Computed values

## thermal ALD of Mo on Mo(111) from MoO2(acac)2, then O3, then H2, doses: 10 Pa for 2 s then 100 Pa for 10 s then 100 Pa for 10 s, with 5 s purges, acac: acetylacetonate
a mean-field microkinetic model on r2SCAN+rVV10//rev-vdW-DF2 (worse than guessing on published processes) results
remark: this model missed its lab check; the precursor already loosens a ligand as it lands; the model has no sink for the precursor's carbon, so any that stays limits growth; a real surface may go on oxidising; saturation is unsure, as dense layers rebuild the surface; no growth of Mo, with solid MoO2 favoured; that may be false, as this functional puts deposition too far uphill; the cycles swing, perhaps falsely, and their mean is taken
net growth per cycle (GPC) of Mo at 400 °C: 0.00 atoms/nm²